According to PET-OMAD-S (machine-learned potential), BaSr3N4Cl2 (No. 1) has a volume of 20.2 Å³/atom.
According to PET-OMat-S (machine-learned potential), MgZnO2 (P4/nmm) (2 + 2 superlattice) has a volume of 9.9 Å³/atom.
According to rVV10, indium monoselenide (No. 12) has a volume of 30.2 Å³/atom.
At the DFT-r2SCAN level, Si5C3 (No. 160) (-1% uniaxial deformation along [0001]) shows a volume of 12.3 Å³/atom.
At the HSE12s level, Pt3IrSi2 (P-4m2) shows a volume of 14.9 Å³/atom.
According to PET-MAD-S 1.6 (machine-learned potential), Mg2Zn2STe2Se (Pm) has a volume of 26.6 Å³/atom.
According to DFT-PBEsol, Cr2FeAl (No. 47) ((001) biaxial strain, ε = -2.4%) has a volume of 11.1 Å³/atom.
At the optB86b-vdW level, Ta3Mo3Pt2 (No. 155) shows a volume of 16.4 Å³/atom.
According to DFT-PBEsol, ZrTi2Pd3Si3 (No. 156) has a volume of 17.0 Å³/atom.
According to DFT-PBEsol, SrIn4 (No. 139) has a volume of 28.5 Å³/atom.
At the vdW-DF3-opt1 level, Cd2ZnSe3 (No. 119) shows a volume of 26.0 Å³/atom.
According to DFT (LDA), Zn3Al2Se6 (No. 146) has a volume of 23.1 Å³/atom.